Computed values

crystal	system	theory	remark	result
silicon-rich amorphous SiN:H containing 13 at.% hydrogen (modeled as Si$_{52}$N$_{56}$H$_{16}$)	reaction Si-H + HCl → Si-Cl + H2 of one molecule with one Si-H bond, at one 1.49 Å bond picked as typical, with the attacked Si bonded to 1 H, 1 N and 2 Si, and the leaving H to 1 Si, in the product	r2SCAN+rVV10	the glass is a bond-switching model	net Bader charge of the silicon atom under attack 1.20 e; net Bader charge on the reacting molecule's Cl -0.77 e
a-SiOC (9 at.% C, H-free, Si$_{42}$C$_{10}$O$_{64}$ supercell)	reaction Si-C + HBr → Si-Br + H-C of one molecule with one Si-C bond, at one 1.88 Å bond picked for a low transition state, with the attacked Si bonded to 2 O and 2 C, and the leaving C to 4 Si at angles of 87°, 109° and 139° to the bond, in the product	r2SCAN+rVV10	the glass is a bond-switching model	net Bader charge of the silicon atom under attack 2.89 e; q$_{Bader}$(leaving C) -2.16 e; net Bader charge on the reacting molecule's Br -0.61 e; q$_{Bader}$(transferred H) 0.02 e